{"compound": "ordered Ga0.875Al0.125As", "space_group": "#216", "system": "Au_Al center, an ordered alloy", "method": "r²SCAN", "distance from the Au atom to its nearest neighbour, As (charge -1) [Å]": 2.48, "displacement of the Au atom from the lattice site (charge -1) [Å]": 0.05, "distance from the Au atom to its nearest neighbour, As (charge -2) [Å]": 2.47, "displacement of the Au atom from the lattice site (charge -2) [Å]": 0.04}
{"compound": "zirconium mononitride", "space_group": "#225", "system": "in biaxial tension in (110), equal strains in the plane, free along its normal", "method": "RPBE", "remark": "past the first instability in r2SCAN", "mean in-plane true stress (at 22% biaxial strain) [GPa]": 45.4, "mean in-plane true stress (at 24% biaxial strain) [GPa]": 45.7, "mean in-plane true stress (at 26% biaxial strain) [GPa]": 45.6, "mean in-plane true stress (at 28% biaxial strain) [GPa]": 44.9, "mean in-plane true stress (at 30% biaxial strain) [GPa]": 44.1}
{"compound": "ordered Hf0.5Zr0.5O2", "space_group": "#7", "system": "nearest-neighbor Ta_Hf–Al_Hf pair, polar orthorhombic phase, Hf and Zr in alternate (001) planes, charge -1, spin 1/2, about C1 symmetry, nucleus: Zr with 7 O at 2.08 to 2.29 Å, 3.39 Å from the atom with the most spin", "method": "DD-PBE0 on HSE06 geometries", "remark": "hardly checked against measurements for such a metal; the isotropic part is numerically unsure by about 3 MHz; the isotropic part lacks core polarization", "isotropic ⁹¹Zr hyperfine coupling a [MHz]": -6.17}
{"compound": "4H-silicon carbide", "system": "nearest-neighbor Sc_Si–B_C pair, 4H polytype, charge -1, spin 1/2, on the hexagonal site of C and the quasi-cubic site of Si, about Cs symmetry, nucleus: Si with 3 C at 1.88 to 1.89 Å and 1 B at 1.90 Å, 1.9 Å from the atom with the most spin, mean of 2 alike", "method": "DD-PBE0 on HSE06 geometries", "remark": "the isotropic part lacks core polarization", "isotropic ²⁹Si hyperfine coupling a [MHz]": 26.7, "axial ²⁹Si hyperfine coupling b (A∥ = a + 2b) [MHz]": 0.81}
{"compound": "cobalt", "space_group": "#225", "system": "H-O interstitial pair, 108-site supercell, 5.00 Å apart, sharing no host neighbours, H beside 6 Co, O beside 6 Co", "method": "RPBE on rescaled r2SCAN geometries", "remark": "not checked against measurements", "binding energy (positive if they attract) [eV]": -0.004}
{"compound": "O at an interstitial site in amorphous In-Ga-Zn oxide (In:Ga:Zn = 3:2:1 at. ratio)", "system": "mean over sites", "method": "HSE06 (relaxed in HSE06) + transition-state theory with r2SCAN prefactors", "remark": "a learned potential made the glass; not checked against measurements; it may sooner change its charge at some sites; a lower hop is often missed", "log10 of the lowest-barrier hop's rate per second (charge -2, the spare oxide ion moves on, at 100 °C)": 2.2, "log10 of the lowest-barrier hop's rate per second (charge -2, the spare oxide ion moves on, at 250 °C)": 5.2, "log10 of the lowest-barrier hop's rate per second (charge -2, the spare oxide ion moves on, at 400 °C)": 6.9}
{"compound": "the gas-phase abstraction Co(EtCp)2 + CH3 → Co(cyclo[C(CH2CH2)CHCHCHCH])(EtCp) + CH4", "method": "r2SCAN-D4//ωB97X-D3(BJ)", "remark": "the same calculation in ωB97M-V missed its lab check on activation energies", "activation enthalpy at 298 K (from separated reactants, triplet path) [kJ/mol]": 37.2}
{"compound": "Ga-Zn-O in the amorphous phase (Ga:Zn at. ratio 5:1)", "system": "Ga atom (neighbours O at 1.85, 1.91 and 1.92 Å; nearest metal Zn at 2.86 Å; 1.73 Å from the defect) with the most spin in its sphere at an O vacancy with two H 2.3 and 2.4 Å away (charge +1; as H2; the missing O was bonded to 3 Ga; the metals nearest to the vacant site are Ga at 1.7 Å, Ga at 2.6 Å, Ga at 2.8 Å, Ga at 2.9 Å and Ga at 3.4 Å)", "method": "r²SCAN", "remark": "a learned potential made the glass; this form is never the stable one in HSE06", "net s spin on the atom (in its PAW sphere) [electrons]": 0.205, "net p spin on the atom (in its PAW sphere) [electrons]": 0.139, "net d spin on the atom (in its PAW sphere) [electrons]": -0.003}